| formula | system | functional | remark | result |
|---|---|---|---|---|
| anatase TiO2:Sb (I41/amd) with Sb_Ti on 3.12% of Ti sites, 9.1×10²⁰ cm⁻³ | neutral dopants arranged periodically, fixed undoped r2SCAN cell, without spin-orbit interaction | r²SCAN | not checked against measurements | Fermi level above the conduction band edge (undoped host with as many electrons in rigid bands) 0.317 eV; density of states at the Fermi level (undoped host with as many electrons in rigid bands) 5.3e+21 per eV per cm³ |
| ZnO (P63mc) with Mo on 6.25% of the Zn sites (2.6×10²¹ cm⁻³) | periodic array of neutral dopants, at the undoped r2SCAN lattice, site symmetry m, no spin-orbit coupling | TASK on r²SCAN geometries | not checked against measurements; another form is close in energy, and other methods may prefer it; the band is ill-defined, so it's taken as rigid; the Fermi level is uncertain; dopant states pin the Fermi level, so the carrier count is an estimate | Fermi level above the conduction band edge 1.490 eV |
| bulk BP (F-43m) in which Se substitutes for 6.25% of the P (N_Se = 2.7×10²¹ cm⁻³) | neutral dopants arranged periodically, fixed undoped r2SCAN cell, without spin-orbit interaction | HSE06 on r²SCAN geometries | not checked against measurements | Fermi level above the conduction band edge (undoped host with as many electrons in jellium) 0.486 eV |
| α-Ga2O3 (R-3c) with Cl on 4.17% of the O sites (2.6×10²¹ cm⁻³) | periodic array of neutral dopants, at the undoped r2SCAN lattice, no spin-orbit coupling | r²SCAN | not checked against measurements | Fermi level above the conduction band edge (undoped host with as many electrons in rigid bands) 1.804 eV; density of states at the Fermi level (undoped host with as many electrons in rigid bands) 3e+21 per eV per cm³ |
| crystalline InGaZnO4 (R3m) at a substitutional Lu doping level of 1.4×10²¹/cm³ (Zn-site fraction 11.1%) | Ga/Zn layer-ordered crystal, periodic neutral dopants, pristine r2SCAN cell, no SOC | TASK on r²SCAN geometries | not checked against measurements | Fermi level above the conduction band edge (undoped host with as many electrons in jellium) 1.262 eV |
| silicon-doped InAlP2 (P-4m2) containing 6.8×10²⁰ cm⁻³ of substitutional Si_In (6.25% of that sublattice) | atomically ordered alloy, neutral dopants on a regular lattice, r2SCAN cell of the dopant-free crystal, SOC off | r²SCAN | not checked against measurements; the sampled k-points may miss some valleys | Fermi level above the conduction band edge (undoped host with as many electrons in jellium) 0.267 eV |
| Si_Ga-doped α-Ga2O3 (R-3c) at 3.12% Ga-site occupancy (1.3×10^21 cm^-3) | neutral dopants arranged periodically, fixed undoped r2SCAN cell, without spin-orbit interaction | r²SCAN | not checked against measurements | Fermi level above the conduction band edge (undoped host with as many electrons in jellium) 1.284 eV |
| Zn2SnO4 (P4122) with Cl/(Cl+O) = 1.56% (7.7×10²⁰ cm⁻³) | periodic array of neutral dopants, site beside 3 Zn and 1 Sn, at the undoped r2SCAN lattice, no spin-orbit coupling | r²SCAN | not checked against measurements | Fermi level above the conduction band edge (undoped host with as many electrons in jellium) 0.969 eV |
| diamond:As (Fd-3m host, 3.12% As occupancy of the C sites, 5.5×10²¹ dopants per cm³) | neutral dopants arranged periodically, fixed undoped r2SCAN cell, without spin-orbit interaction | r²SCAN | not checked against measurements; the Fermi level is uncertain | Fermi level above the conduction band edge 0.597 eV |
| bulk AlP (F-43m) in which Si substitutes for 6.25% of the Al (N_Si = 1.5×10²¹ cm⁻³) | neutral dopants arranged periodically, fixed undoped r2SCAN cell, without spin-orbit interaction | TASK on r²SCAN geometries | not checked against measurements | Fermi level above the conduction band edge (undoped host with as many electrons in jellium) 0.567 eV |
| silicon-doped GaP (F-43m) with a dopant concentration of 7.7×10²⁰ atoms/cm³ (3.12% of the gallium replaced) | neutral dopants arranged periodically, fixed undoped r2SCAN cell, without spin-orbit interaction | LAK on r²SCAN geometries | not checked against measurements | Fermi level above the conduction band edge (undoped host with as many electrons in rigid bands) 0.212 eV; density of states at the Fermi level (undoped host with as many electrons in rigid bands) 5.9e+21 per eV per cm³ |
| heavily germanium-doped InN (P63mc, 6.25% of the indium replaced, 2.0×10²¹ dopant atoms/cm³) | neutral dopants arranged periodically, fixed undoped r2SCAN cell, without spin-orbit interaction | r²SCAN | not checked against measurements | Fermi level above the conduction band edge (undoped host with as many electrons in jellium) 2.067 eV |
| Zn2SnO4 (P4122) with Ge/(Ge+Zn) = 3.12% (7.7×10²⁰ cm⁻³) | periodically repeated neutral dopants, site with 6 O neighbors and point symmetry 2, r2SCAN lattice constants of the pristine host, no SOC | TASK on r²SCAN geometries | not checked against measurements; another form is close in energy, and other methods may prefer it | Fermi level above the conduction band edge (undoped host with as many electrons in jellium) 1.300 eV |
| In2O3 (Ia-3) with Si on 1.56% of the In sites (4.8×10²⁰ cm⁻³) | periodic array of neutral dopants, site beside 6 O, at the undoped r2SCAN lattice, site symmetry -3, no spin-orbit coupling | r²SCAN | not checked against measurements; another form is close in energy, and other methods may prefer it | Fermi level above the conduction band edge (undoped host with as many electrons in rigid bands) 0.845 eV; density of states at the Fermi level (undoped host with as many electrons in rigid bands) 1.1e+21 per eV per cm³ |
| In2O3 (Ia-3) with Se on 3.12% of the In sites (9.5×10²⁰ cm⁻³) | periodic array of neutral dopants, site beside 6 O, at the undoped r2SCAN lattice, site symmetry 1, no spin-orbit coupling | LAK on r²SCAN geometries | not checked against measurements; another form is close in energy, and other methods may prefer it | Fermi level above the conduction band edge 1.007 eV |
| bromine-doped ZnTe (F-43m) with a dopant concentration of 5.6×10²⁰ atoms/cm³ (3.12% of the tellurium replaced) | periodic dopant array, charge state q = 0, cell fixed to the undoped r2SCAN+rVV10 lattice, no SOC | LAK on r²SCAN geometries | not checked against measurements | Fermi level above the conduction band edge (undoped host with as many electrons in rigid bands) 0.483 eV; density of states at the Fermi level (undoped host with as many electrons in rigid bands) 4.2e+21 per eV per cm³ |